Calculated properties

SOGGA11 gives NbNi₃ in P6₃/mmc a calculated band gap of 0.00 eV.
DFT-r2SCAN predicts that CsPtO6I in P312 has a volume of 17.8 Å³/atom.
optB88-vdW predicts that C14H24Ge2 in C2/m has a calculated smallest direct gap of 4.579 eV.
SG4 predicts that CaPb₂Te₃ in C2/c has a calculated band gap of 1.23 eV.